First-principles data

When Sc₂RuAl₃ in P6₃/mmc is calculated with DFT-r2SCAN, the incompressibility is 119 GPa. When ScMg₂Ge₂ in P-3m1 is calculated with DFT-r2SCAN, the incompressibility is 64 GPa. We ran DFT-r2SCAN on Ti₃Cu₂ in I4/mmm and found that its incompressibility is 134 GPa. We ran DFT-r2SCAN on CoIn₃ in P4₂/mnm and found that its incompressibility is 83 GPa. We ran DFT-r2SCAN on CoOs in Pmma and found that its incompressibility is 299 GPa. We ran r2SCAN+rVV10 on InAsSe in Pnma and found that its incompressibility is 23 GPa. We ran DFT-r2SCAN on Y2GeSe in R-3m and found that its incompressibility is 70 GPa. When Rb₂Au₃In in Pmma is calculated with DFT-r2SCAN, the incompressibility is 36 GPa. We ran r2SCAN+rVV10 on Li₃VSe₄ in P-43m and found that its incompressibility is 11 GPa. We ran r2SCAN+rVV10 on cadmium(II) phosphate in P2₁/c and found that its incompressibility is 87 GPa. When Hg2GeSe4 in I-4 is calculated with r2SCAN+rVV10, the incompressibility is 39 GPa. When VMo₄Si₃ in I4/mcm is calculated with DFT-r2SCAN, the incompressibility is 250 GPa. We ran r2SCAN+rVV10 on ZnGe(PO₄)₂ in P3₂21 and found that its incompressibility is 43 GPa. When CaAg₂SnS₄ in P-42m is calculated with DFT-r2SCAN, the incompressibility is 50 GPa. When Hf₂Nb₂C₃ in C2/m is calculated with DFT-r2SCAN, the incompressibility is 217 GPa. We ran r2SCAN+rVV10 on Ti2(PO4)2(SO4) in Pc and found that its incompressibility is 57 GPa. We ran DFT-r2SCAN on ordered AuIn₀.₅Ga₀.₅O₂ in P-3m1 and found that its incompressibility is 155 GPa. When Ca3Hf2O7 in Cmc21 is calculated with DFT-r2SCAN, the incompressibility is 150 GPa. When PbCu₂O₂ in C2/c is calculated with r2SCAN+rVV10, the incompressibility is 64 GPa. When LiSc₄Ni₃ in I4/mmm is calculated with DFT-r2SCAN, the incompressibility is 91 GPa. When Ni3C in R-3c is calculated with DFT-PBEsol, the incompressibility is 226 GPa. We ran DFT-r2SCAN on BiTiRuO₆ in P312 and found that its incompressibility is 149 GPa. When magnesium zirconium trioxide in R3c is calculated with DFT-r2SCAN, the incompressibility is 161 GPa. When Li2SrBi2 in P4/nmm is calculated with r2SCAN+rVV10, the incompressibility is 34 GPa. We ran DFT-r2SCAN on Cu₂CdO₄ in I4₁/a and found that its incompressibility is 149 GPa. When Cd₃Ti₂O₇ in Cmc2₁ is calculated with DFT-r2SCAN, the incompressibility is 158 GPa. When MoSi2-type TaNi₂ is calculated with DFT-r2SCAN, the incompressibility is 235 GPa. When Sc₆OsSb₂ in P-62m is calculated with DFT-r2SCAN, the incompressibility is 83 GPa. We ran r2SCAN+rVV10 on Au2GeF8 in P-1 and found that its incompressibility is 37 GPa. When Mn₃Fe in Pmmm is calculated with DFT-r2SCAN, the incompressibility is 83 GPa. We ran DFT-r2SCAN on Ti₂VGe₂ in P4/mbm and found that its incompressibility is 139 GPa. We ran r2SCAN+rVV10 on AgZnInTe₃ in I-42d and found that its incompressibility is 47 GPa.